* hydroxylated monoclinic HfO2(-111) with terminal and bridging OH densities of 2.3 and 2.3 nm⁻² respectively, band of the O-H stretch of hydrogen-bonded OH bonded to Ga and Hf (one mode per cell) at the reacting site after the step O-H* + GaEt3 → O-GaEt2* + C2H6, 1.3 nm² cell: r2SCAN+rVV10 (remark: not checked against measurements; the product may have lower forms) IR intensity per cell with the field normal to the surface 0.0 km/mol
* the reaction Cu(acac)2* → Cu(CH3C(O)CHC(CH2)O)(acac)* + H* on Al-terminated θ-CuAl2(001) precovered with 5.5 C2H5 per nm², 1.83 nm² cell, acac: acetylacetonate: r2SCAN+rVV10//rev-vdW-DF2 (remark: the same calculation in rev-vdW-DF2 missed its lab check on clean surfaces' barriers; the surface itself rearranges; the layer rearranges into a higher form than its reference, and a lower one may exist; an adsorbed state may be short-lived; it may split as it lands) transition-state energy relative to the adsorbed reactant 1.49 eV
* cubic AlP, interstitial lithium atom (Li_i): r2SCAN with HSE06 band edges (remark: a lower state may be missing) most positive stable charge state 1 e, q_min (lowest stable charge state) 0.00 e
* NaCl-type AlN with 4.17% Sr and 4.17% Zr substitution on the cation sublattice, stress-free, one quasi-random Al44Sr2Zr2N48 cell: r2SCAN+rVV10 (remark: this method missed its lab check) relative energy with respect to the wurtzite phase 364.9 meV per formula unit